| Crystal | Space group | Case | Method | Cell volume per atom [Å³/atom] |
|---|---|---|---|---|
| La4Zn2Al | No. 166 | - | GGA-PBEsol | 27.4 |
| CBr4 | No. 15 | under 8 GPa pressure | vdW-DF3-opt1 | 20.7 |
| KLaTi2O6 | No. 38 | initial space group Amm2 | PBEsol+U | 12.1 |
| BeZn3Se2Te2 | Pmm2 | - | SG4 | 23.5 |
| ZrCoNi | No. 63 | - | MACE-MPA-0 (machine-learned potential) | 14.5 |
| Nb4Ga3 | No. 191 | ε_[1-100] = +1%, uniaxial | SG4 | 16.2 |
| CoAgNi4Al8 | No. 10 | - | MACE-MPA-0 (machine-learned potential) | 13.8 |
| NbVIr10 | No. 12 | - | r²SCAN | 14.3 |
| ordered NiGe0.5Si0.5 | No. 129 | (001) plane strained biaxially by -1.5% | PET-OMat-S (machine-learned potential) | 12.2 |
| AuCu3Sn4 | No. 164 | ε_[11-20] = -0.5%, uniaxial | GGA-PBEsol | 19.3 |
| AsSe2 | No. 166 | - | HSE06+D3(BJ) | 21.5 |
| CaAgGa3 | I-4m2 | - | r2SCAN+SOC | 19.9 |